reaction Ti(C6H6)2(g) + 2 SiH3N(CH3)2(g) → TiSi2(s) + C6H6(g) + 2 CH3NCH2(g) + 3 C2H2(g) + 4 H2(g)
functional: RPBE//rev-vdW-DF2
remark: this method missed its lab check, putting depositions too far uphill
reaction energy without zero-point or thermal corrections: 6.97 eV
free energy of reaction, ΔG_r, at 200 °C and a partial pressure of 1 bar for each gas: 1.58 eV
free energy of reaction, ΔG_r, at 300 °C and a partial pressure of 1 bar for each gas: 0.61 eV
free energy of reaction, ΔG_r, at 400 °C and a partial pressure of 1 bar for each gas: -0.37 eV